Compound & System & Theory & Remark & Result \\
\hline
InGaZnO$_4$ in a low-density amorphous state at 5.24 g/cm³ & O atom (bonded to 1 In and 2 Zn; 2.64 Å from the defect) at interstitial H (charge +1; as a hydroxyl; nearest metals Zn at 2.4 Å, Zn at 2.5 Å, In at 2.7 Å, Ga at 3.5 Å and In at 3.6 Å) & LAK on r2SCAN geometries & such values missed their lab check; a learned potential made the glass & electric quadrupole coupling constant C_Q of the O-17 nucleus 4.22 MHz \\
AlMe3 adsorbed on α-cristobalite SiO2(101) with 4.9 single silanols per nm² & adsorbed without dissociation, 0.61/nm² & r2SCAN+rVV10 & - & adsorbate charge state from Bader charge analysis (net charge, electron gain negative) 0.05 e; adsorption-induced vacuum level shift 0.26 eV \\